Calculated properties

Calculations on a Ga atom (bonded to 4 O; to 5 O without the defect; 2.32 Å from the defect) at an O vacancy holding two H (charge +2; as one H on metal and a hydroxyl; the missing O was bonded to 2 In, 1 Ga and 1 Zn; nearest metals In at 2.2 Å, Zn at 2.2 Å, In at 2.3 Å, Ga at 2.3 Å and In at 3.4 Å) in amorphous phase of In-Ga-Zn-O with 5:1:3 cation stoichiometry with r²SCAN (remark: such values missed their lab check; a learned potential made the glass) yield a ⁷¹Ga quadrupolar coupling constant C_Q of 32.3 MHz and a quadrupole asymmetry parameter η of 0.22.
With HSE06, we obtain for near-interfacial V_O defect with one H atom added, a-Al₂O₃ on a-In₃GaZn₂O₈ (5.2 Å into the amorphous Al2O3 from interface 1) (remark: one site in one model; the defect moves or rebonds away from this site; a lower state of another sort isn't counted; a lower structure may be missing; the passivant doesn't stay bonded at the defect; binding against interstitial H probably comes from the glass's unlike sites, not an attraction; includes a wider rearrangement of the stack; not checked against measurements) a H dissociation energy to interstitial H 5.8 Å into a-Al₂O₃, E_F at mid-gap of a-In₃GaZn₂O₈ of 0.57 eV.
Calculations on Ti(CH3NCH2)(N(CH3)2)Cl2 adsorbed on Si-terminated C49-TiSi2(021) (axes a < c < b) with rev-vdW-DF2 (remark: this method missed its lab check) yield a formation energy referenced to solid Ti and gas-phase CH₄, NH₃, HCl and H₂ of -1.48 eV.
With HSE06, we obtain for substitutional Mn on the Ga site next to substitutional Sc on the Ga site in hexagonal gallium nitride (charge +1, spin 3/2, about Cs symmetry, nucleus: Mn with 4 N at 1.85 to 1.96 Å, part of the defect and with the most spin) (remark: transition-metal guests' couplings missed their lab check; the orbital term is left out, and may be large) a ⁵⁵Mn A-tensor principal component (smallest in magnitude) of -31.1 MHz, a ⁵⁵Mn principal hyperfine coupling constant of intermediate magnitude of -102 MHz, an A(⁵⁵Mn) principal value of largest magnitude of -135 MHz and a contact hyperfine coupling of manganese-55 arising from core spin polarization of -252 MHz.